DFT results

| Formula | System | Method | Transition-state shift in the cell's outward dipole moment, referenced to the surface before the step [e Å] | Hirshfeld partial charge on the reacting chlorine in the transition state [e] | Hirshfeld partial charge on the reacting hydrogen in the transition state [e] | Outward surface dipole change per cell from before to after the step, with any gas-phase product removed [e Å] |
|---|---|---|---|---|---|---|
| Si(111):H (1 H per top Si) | etch step (*Si)SiBr3 + HCl(g) → *SiH + SiBr3Cl(g) (HCl breaking the last Si-Si back bond), 1.15 nm² cell | r2SCAN+rVV10 | -0.08 | -0.17 | -0.04 | 0.18 |